Computed values

- tellurantimony (Sb2Te3), sodium at the antimony position (Na_Sb): HSE06 + a hydrogenic model with r2SCAN's band mass (remark: an unsure finite-size correction; spin-orbit coupling matters here, and is left out; this method missed its lab check) transition level above valence band (0/-1) 0.00 eV, transition level below conduction band (0/-1) 0.43 eV, transition level above valence band (-1/-2) 0.00 eV, transition level below conduction band (-1/-2) 0.43 eV
- Ti-for-W substitution in a freestanding 2H-phase WS2 monolayer: HSE06 (remark: depends on the cell's size; such values missed their lab check) transition level above valence band (+1/0) -0.09 eV, transition level below conduction band (+1/0) 2.45 eV, transition level relative to the vacuum level (+1/0) -6.20 eV
- monoclinic ZrO2 in P21/c, Te on O's site, in its lowest form at each charge: DD-r2SCAN (remark: not checked against measurements) transition level above valence band (0/-1) 5.36 eV, pressure coefficient of the transition level's height above the valence band (0/-1) 21 meV/GPa, pressure coefficient of the transition level's depth below the conduction band (0/-1) -19 meV/GPa
- diamond cubic Si, iridium interstitial defect (Ir_i), μ_tot(q = +1) = 0 μB, μ_tot(q = 0) = 1 μB: DD-r2SCAN (remark: the spin is unsure) transition level above valence band (+1/0) 0.25 eV, transition level below conduction band (+1/0) 0.90 eV; vs experiment: Si (Fd-3m): defect level below the conduction band = 0.16 eV (for Ir, donor, interstitial, tentative assignment)
- hexagonal CdSe, germanium at the selenium position (Ge_Se): r2SCAN+rVV10 with HSE06 band edges (remark: spin-orbit coupling matters here, and is left out; a charge may not be stable; an unsure finite-size correction; may be too deep) transition level above valence band (+4/+2) 0.25 eV, transition level below conduction band (+4/+2) 1.33 eV
- Sn_O point defect in suspended monolayer SnO: HSE06 (remark: the same atoms are lower as another defect; such values missed their lab check) transition level above valence band (+1/0) 1.34 eV, transition level below conduction band (+1/0) 2.65 eV, transition level relative to the vacuum level (+1/0) -4.76 eV, transition level above valence band (0/-1) 2.42 eV, transition level below conduction band (0/-1) 1.57 eV, transition level relative to the vacuum level (0/-1) -3.68 eV
- zinc-blende GaSb in F-43m, interstitial P: G0W0 from r2SCAN + r2SCAN+rVV10 relaxation energies (remark: an unsure finite-size correction; not converged with the cell's size; a lower state may be missing; spin-orbit coupling matters here, and is left out; a charge may not be stable; not checked against measurements) transition level above valence band (+1/0) 0.49 eV, transition level above valence band (0/-1) 0.50 eV
- α-TeO2, chromium at the tellurium position (Cr_Te): DD-RSH-CAM (remark: less sure for a partly filled d or f shell; the host's gap may be too wide; this method missed its lab check) transition level above valence band (0/-1) 0.85 eV, transition level below conduction band (0/-1) 4.08 eV, transition level above valence band (-1/-2) 3.09 eV, transition level below conduction band (-1/-2) 1.84 eV